First-principles data

revTPSS run on Ti2CO (R3m) finished: density of states within about 0.2 eV of the Fermi level = 0.212 states/eV per atom, mean Fermi velocity = 2.849 10⁵ m/s
HSE06 run on Sn4SiGe5 (Imm2), -2% biaxial strain in the (010) plane finished: density of states within about 0.2 eV of the Fermi level = 0.025 states/eV per atom, energy relative to the unstrained cell = 9.342 meV/atom, mean in-plane stress, positive in tension = -2.759 GPa
WC run on Ta4GaZnC2 (P-6m2, hexagonal) finished: density of states within about 0.2 eV of the Fermi level = 0.357 states/eV per atom
HSE06 run on Al2B3As3Sb2 (Imm2, orthorhombic), under 16 GPa pressure finished: density of states within about 0.2 eV of the Fermi level = 0.148 states/eV per atom
HSE06 run on HfNbC (R3m, rhombohedral), at the lattice parameters of TiNbC finished: density of states within about 0.2 eV of the Fermi level = 0.493 states/eV per atom, mean Fermi velocity = 5.055 10⁵ m/s
PBEsol run on Mo3IrRhAl3 (P3m1, trigonal) (remark: doubtful: the average over energy may be far from the value at the Fermi level itself, and can even change the other way) finished: density of states within about 0.2 eV of the Fermi level = 0.515 states/eV per atom
PBEsol run on BaAg2Sn3 (P6/mmm, hexagonal) (remark: doubtful) finished: density of states within about 0.2 eV of the Fermi level = 0.413 states/eV per atom
vdW-DF3-opt1 run on Ca2RuGaN (P4/mmm, tetragonal) finished: density of states within about 0.2 eV of the Fermi level = 0.305 states/eV per atom